DFT results

transition-state theory on ωB97M-V//r2SCAN+rVV10 gives the reaction O-H* + MoO2Cl2 → O-MoO2Cl* + HCl at a full inhibitor layer of pyridine (bound by pyridine → pyridine*; 2.1 per nm²) on amorphous SiO2 surface bearing 4.1 OH groups per nm² (1.45 nm² surface unit cell, gas-phase pressure of 10 Pa) (remark: not checked against measurements; one patch of a glass that a learned potential made; the slab has a lower form; with estimated vibrations) a log10(r_net / s⁻¹) per site at 250 °C, competing reactions neglected of -0.7, a log10(r_net / s⁻¹) per site at 400 °C, competing reactions neglected of -0.6 and a log10(r_net / s⁻¹) per site at 550 °C, competing reactions neglected of -0.5.
r2SCAN predicts that a Zn atom (bonded to 4 O; 3.68 Å from the defect) at an O vacancy (charge +2; the missing O was bonded to 2 In, 1 Ga and 1 Zn; nearest metals Zn at 2.0 Å, In at 2.4 Å, Ga at 2.6 Å, In at 2.8 Å and Zn at 3.2 Å) in melt-quenched amorphous InGaZnO4 (quench rate 3 K/ps) (remark: not checked against measurements; a learned potential made the glass; without the cell's charged background, about 0.2 eV higher per unit of positive charge; with the core hole its sign may differ) has a Zn 1s BE shift (initial state only) vs. mean Zn BE of the defect-free film of -0.78 eV and an initial-state ΔBE(Zn 1s) vs. the same atom without the defect of -0.18 eV.
RPBE//rev-vdW-DF2 gives the reaction Rh(acac)3* → Rh(CH3C(O)CHC(CH2)O)(acac)2* + H* on Rh(111) precovered with 5.7 CO per nm² (1.57 nm² cell, acac: acetylacetonate) (remark: any barrier to entering the layer is left out) a transition-state energy relative to the gas-phase reactant of 3.19 eV.
optB88-vdW//rev-vdW-DF2 gives cyclo[C(C(C)(CH3))CCHC(CH3)(O)CHCH] adsorbed on Ru(10-11) (remark: the same calculation in rev-vdW-DF2 missed its lab check) an E_f [CH4(g)/H2O(g)/H2(g) reference] of 7.87 eV.
RPBE gives N at the Σ13 (431)[-111] symmetric tilt grain boundary in bcc Mo (one solute atom per 1.01 nm²) (remark: only its sign in r2SCAN was checked against measurements) a solute-induced change in the work of separation per solute atom in the Rice-Wang model, solute staying where cleavage leaves it (negative = embrittling) of -0.69 eV.
transition-state theory on r2SCAN+rVV10 predicts that the reaction Cl* + H* → HCl(g) (recombinative desorption) at the two atoms of the upper terrace's last dimer (Si-Cl and Si-H) on Si(001)-(2×1) with SB steps having rebonded edges and H passivation away from the reaction site (4.73 nm² supercell) (remark: this method missed its lab check on barriers; a bare dimer is flat rather than buckled in some state; the products lie above the transition state) has a log k (base 10, s⁻¹), 400 °C of -6.3, a log k (base 10, s⁻¹), 600 °C of -1.7, a log k (base 10, s⁻¹), 800 °C of 1.2 and a log k (base 10, s⁻¹), 1000 °C of 3.2.
HSE06 on r2SCAN+rVV10 geometries gives a freestanding (001)-oriented Hf0.5Zr0.5O2 thin film 6 cation layers thick, cut from the ferroelectric orthorhombic Pca2_1 phase (polar axis c, Hf and Zr in alternate planes, with 2 × (O added as a peroxide) on each face per 26 Å² cell, faces named by its polarization as cut) (remark: not checked against measurements) a parent bulk phase energy with the monoclinic (P21/c) bulk set to zero of 67.1 meV per cation.
r2SCAN+rVV10 gives a 6-atom Ta cluster on bare TaC(100) (unreacted with the surface) (remark: this method missed its lab check; a larger cell may hold a lower, longer shape; the program warned about an electronic state) an energy of the heaped or upright form less the flat-lying form of 1.25 eV.